Calculated properties

| Crystal | Case | Method | VBM depth below vacuum [eV] |
|---|---|---|---|
| InTe | sheet | GGA-PBEsol | 5.05 |